Calculated properties

cubic monostrontium ruthenate | PET-OMat-S (machine-learned potential) | energy relative to the Pnma phase: 40.56 meV atom⁻¹
MnAs (manganese monoarsenide) (F4̄3m) | PET-OMat-S (machine-learned potential) | energy relative to the Pnma phase: 445.8 meV atom⁻¹
MnO₂ (manganese(IV) oxide) (Pnnm) | LDA (remark: not the ground state; doubtful: it includes the strain energy of another functional's geometry) | energy relative to the Pnma phase: -23.56 meV atom⁻¹
Ca₂SiO₄ (calcium orthosilicate) (P6₃mc) | r²SCAN | energy relative to the Pnma phase: 237.5 meV atom⁻¹
SnS (F-43m) | rVV10 | energy relative to the Pnma phase: 320.6 meV atom⁻¹
SrZrO₃ (strontium zirconium trioxide) (P4/mbm) | MACE-MPA-0 (machine-learned potential) | energy relative to the Pnma phase: 19.96 meV atom⁻¹
KTaO3 (Pm-3m), started as P4/mbm | vdW-DF-cx (remark: doubtful: it includes the strain energy of another functional's geometry) | energy relative to the Pnma phase: -283.0 meV atom⁻¹
B20 nickel monosilicide (P2₁3) | LAK (remark: doubtful: it includes the strain energy of another functional's geometry) | energy relative to the Pnma phase: 73.85 meV atom⁻¹